Simulation summary

corundum (Al2O3), vacant O site complexed with Y on the Al site, in its lowest form at each charge
functional: HSE06
remark: not checked against measurements
minimum principal component of the elastic dipole tensor, charge state +2, Fermi level at the valence band maximum (positive for expansion): 9.3 eV
middle eigenvalue of the elastic dipole tensor, charge state +2, E_F at the valence band maximum (positive for lattice expansion): 13.7 eV
P_max(q = +2, E_F = E_VBM), largest eigenvalue of the elastic dipole tensor (positive = expansion): 35.5 eV